Simulation summary

ScTiP2 (R-3m, rhombohedral) (on the lattice of ScHfP2) was studied in N12, where its density of states within about 0.2 eV of the Fermi level equals 0.544 states/eV per atom and its mean Fermi velocity equals 4.060 10⁵ m/s. Within v2-sregTM, TiNiCu4Al2 (Pmmm, orthorhombic) is found to have a density of states within about 0.2 eV of the Fermi level of 0.589 states/eV per atom. fluorite-type AmO2 (+2.25% biaxial strain in the (001) plane) was studied in PBEsol (remark: doubtful), where its density of states within about 0.2 eV of the Fermi level equals 0.989 states/eV per atom, its mean Fermi velocity equals 1.837 10⁵ m/s and its spin polarisation near the Fermi level equals 100 %. Within BLYP, Ti3Rh2Cu2Al (Pmm2, orthorhombic) (+2.4% biaxial strain in the (001) plane) is found to have a density of states within about 0.2 eV of the Fermi level of 0.991 states/eV per atom, an energy relative to the unstrained cell of 1.922 meV/atom and a mean in-plane stress, positive in tension of 0.941 GPa. Within MS2, SbTeSe3 (P21/m, monoclinic) (at 6 GPa) is found to have a density of states within about 0.2 eV of the Fermi level of 0.184 states/eV per atom. Within PBEsol+SOC, Ca2Ni3 (P-3m1, trigonal) (on the lattice of Sr2Ni3) is found to have a density of states within about 0.2 eV of the Fermi level of 0.940 states/eV per atom. Within HSE06, HfPdNi2Si4 (Pm) (+2.4% uniaxial strain along [001]) is found to have a density of states within about 0.2 eV of the Fermi level of 0.316 states/eV per atom. Within r²SCAN+D3(BJ), AsSb5 (Cm, monoclinic) (-1.6% biaxial strain in the (001) plane) is found to have a density of states within about 0.2 eV of the Fermi level of 0.058 states/eV per atom, an energy relative to the unstrained cell of 2.386 meV/atom and a mean in-plane stress, positive in tension of -0.778 GPa. Within SCAN+rVV10, Na2Hg2CaBi2 (R-3m, rhombohedral) is found to have a density of states within about 0.2 eV of the Fermi level of 0.321 states/eV per atom. Hf2TaS5Te (P3m1, trigonal) was studied in LDA, where its density of states within about 0.2 eV of the Fermi level equals 0.370 states/eV per atom. Within LAK, La2CrIr3P4 (P-4m2, tetragonal) is found to have a density of states within about 0.2 eV of the Fermi level of 0.326 states/eV per atom, a spin polarisation near the Fermi level of 4.44 % and a largest spin moment on one atom of 3.257 μB. Within vdW-DF3-opt2, Pd5PbP (P4/mmm, tetragonal) is found to have a density of states within about 0.2 eV of the Fermi level of 0.412 states/eV per atom.